Calculated properties

monoclinic ZrO₂, defect pair of a scandium substitutional on zirconium and a silicon substitutional on zirconium by r²SCAN (remark: some electrons of Sc_Zr–Si_Zr(-2) may be the host's own) -> E_bind (positive means attraction) for Sc_Zr (q = -1) + Si_Zr (q = -1) -> (Sc_Zr–Si_Zr) (q = -2) 0.15 eV
Ru₃Sn₇ [No. 229], (110) facet, top layer a half layer of Sn, then Ru by r²SCAN -> direction-averaged surface stress (tensile positive) 0.3 N/m
YAl3N4 [Cm], Y vacancy by HSE06 -> zero-phonon transition energy for hole capture by the q = -1 defect 2.24 eV, lattice reorganization energy λ (h⁺ capture, initial q = -1) 1.13 eV, average phonon energy for hole capture in charge state -1 82 meV, Huang–Rhys factor S (lower bound, hole capture, q = -1) 13.8, classical energy barrier for hole capture by multiphonon emission at charge -1 0.27 eV, E_em (radiative h⁺ capture, initial charge -1) 1.11 eV
BaSrSeS [R3m], (21-34) surface, ending in BaSrSeS over BaSrSeS, from the bulk band edges by r²SCAN+rVV10 -> valence band maximum below the vacuum level 4.67 eV
CaNiPt [Imma], (101) surface, ending in half a plane of Ni over Ca by r²SCAN -> shift of the outer Ni atoms toward the vacuum, relative to the slab midplane -0.24 Å
La₀.₅Lu₁.₅O₃ [No. 206], random solid solution by r²SCAN -> average first-neighbour La–O interatomic distance 2.40 Å, average first-neighbour Lu–O interatomic distance 2.25 Å
Co₂Pt [No. 12], (112̄) facet, top layer Co₂Pt, then Co₂Pt by r²SCAN -> m_loc of the uppermost Pt sites 0.35 μB, m_loc of the uppermost Co sites 2.14 μB
Ba₃WO₆ [No. 148], (011̄2) facet, top layer Ba, then BaO₂ by r²SCAN -> surface energy per unit area 0.67 J/m^2
ZrMo₂O₈ [No. 163] by r²SCAN+rVV10 -> energy of exfoliation 31.2 meV/Å², exfoliation energy per atom 84 meV atom⁻¹, depth of the monolayer valence band maximum below the vacuum level 9.28 eV, monolayer EA 5.35 eV, layer thickness z_max − z_min from atomic coordinates 6.90 Å
AgCuCdSiS₄ [No. 82], (112) facet, top layer S, then 2 S, from the bulk band edges by r²SCAN -> E_vac − E_CBM 4.59 eV
NH4CsF2 [Pnma], S on F's site, site 4c at 0.26 0.25 0.5, in equilibrium with the phases into which the crystal would decompose by r²SCAN with HSE06 band edges (remark: further charges may be stable) -> defect formation energy ΔH_D,q (q = +3, E_F = E_V) -5.90 eV, defect formation energy ΔH_D,q (q = +2, E_F = E_V) -3.33 eV, defect formation energy ΔH_D,q (q = +1, E_F = E_V) -1.16 eV, defect formation energy ΔH_D,q (q = 0, E_F = E_V) 1.98 eV, defect formation energy ΔH_D,q (q = -1, E_F = E_V) 6.31 eV
β-LiAsSe₂, cobalt substitutional on lithium, Δμ at the growth limit of lowest defect ΔH_f by r²SCAN with HSE06 band edges (remark: further charges may be stable) -> ΔH_f (E_F = E_VBM + E_g/2) 0.68 eV